Calculated properties

CsK2InCl4 [P2/m] by PET-OMAD-S (machine-learned potential) → formation energy -1.7 eV/atom
orthorhombic W2NbHfC4 [#65] by DFT-HSE06 (remark: doubtful: it includes the strain energy of another functional's geometry) → formation energy -0.3 eV/atom
trigonal ordered In0.25Ga0.75Sb0.75As0.25 [#156] by DFT-HSE06 (remark: doubtful: it includes the strain energy of another functional's geometry) → formation energy -0.2 eV/atom
TiHfNbIr [F-43m] by DFT-HSE06 (remark: doubtful: it includes the strain energy of another functional's geometry) → formation energy -0.5 eV/atom
trigonal Sr2CN2F2 [#164] by optB88-vdW → formation energy -2.6 eV/atom
Mg2ScCu [I4/mmm] by r2SCAN+SOC → formation energy -0.1 eV/atom
monoclinic ordered ZrS0.5Se0.5Te [#6] by rVV10 → formation energy -1.2 eV/atom
cubic ZnPtVLi [#216] by DFT-r2SCAN → formation energy -0.4 eV/atom
orthorhombic ordered Cd0.25Zn0.75O [#25] by r2SCAN+D3(BJ) (remark: doubtful: it includes the strain energy of another functional's geometry) → formation energy -1.5 eV/atom
cubic Zr4BN3 [#221] by mBEEF → formation energy -1.6 eV/atom
tetragonal RuNb2 [#139] by DFT-PBEsol → formation energy -0.2 eV/atom
rhombohedral InRbC2O6 [#148] by optB86b-vdW → formation energy -1.7 eV/atom
HfRu4VN6 [P3m1] by DFT-HSE06 (remark: doubtful: it includes the strain energy of another functional's geometry) → formation energy -0.1 eV/atom
triclinic Al2Ge4O11 [#2] by DFT-PBEsol (remark: doubtful: it includes the strain energy of another functional's geometry) → formation energy -2.0 eV/atom
InGa2Sb2P [Cmc21] by DFT-PBEsol → formation energy -0.1 eV/atom
monoclinic Bi3SbS4Te2 [#6] by optB86b-vdW → formation energy -0.3 eV/atom
trigonal Al3WTi2 [#164] by mBEEF → formation energy -0.2 eV/atom
triclinic Cu2BaSiS3Se [#1] by PET-MAD-S 1.6 (machine-learned potential) → formation energy -1.0 eV/atom
tetragonal Cu4Rh [#87] by optB88-vdW → formation energy 0.0 eV/atom
CuNi4Al5 [P4/mmm] by DFT-HSE06 → formation energy -0.6 eV/atom
Hf4Sn2Bi5Sb [Fmm2] by BEEF-vdW → formation energy -0.1 eV/atom
In3Ga2P3Bi2 [R3m] by DFT (LDA) (remark: doubtful: it includes the strain energy of another functional's geometry) → formation energy -0.1 eV/atom
monoclinic PbSr2Ge3Sb3As [#8] by DFT-PBEsol → formation energy -0.3 eV/atom
orthorhombic InTi3B4 [#47] by MACE-MPA-0 (machine-learned potential) → formation energy -0.8 eV/atom
tetragonal Ta2H [#141] by PET-MAD-S 1.6 (machine-learned potential) → formation energy -0.1 eV/atom; vs measured: Ta2H (phase not stated): formation enthalpy -32.6 kJ/mol (single crystal, 298 K)
Mn2FeSn [F-43m] by DFT-PBEsol (remark: doubtful) → formation energy 0.1 eV/atom
orthorhombic GaIn2YN4 [#25] by optB88-vdW (remark: doubtful: it includes the strain energy of another functional's geometry) → formation energy -0.6 eV/atom
rhombohedral AlYLu2O6 [#148] by DFT (LDA) → formation energy -3.7 eV/atom
CaAg2SiSTe3 [Cm] by BEEF-vdW → formation energy -0.5 eV/atom
orthorhombic InZnAg2 [#65] by MACE-MPA-0 (machine-learned potential) → formation energy 0.0 eV/atom
hexagonal SnAgHf4N2 [#187] by DFT-r2SCAN → formation energy -1.0 eV/atom
monoclinic ordered CuGaS0.5Te1.5 [#5] by DFT-r2SCAN → formation energy -0.4 eV/atom